Computed values

| Crystal | Space group | Theory | Remark | Enthalpy of formation [eV/atom] |
|---|---|---|---|---|
| Ni5Ru3 | Cmmm, #65 | r²SCAN | - | 0.17 |
| BaHg4La2 | Immm, #71 | PBEsol | - | -0.54 |
| Cs2NiH4 | I4/mmm | LDA | doubtful: it includes the strain energy of another functional's geometry | -0.29 |
| CdH12O9Te | R3, #146 | r²SCAN | - | -1.10 |
| BaTeP2O8 | C2/m | PBEsol | - | -2.21 |
| Mn2Sc | Fd-3m, #227 | PBEsol | - | -0.16 |
| Ge3Hg3Se5Te | C2/m, #12 | BLYP | doubtful: it includes the strain energy of another functional's geometry | -0.12 |
| Nb5Ni | P4/mmm, #123 | RPA@r²SCAN | - | -0.03 |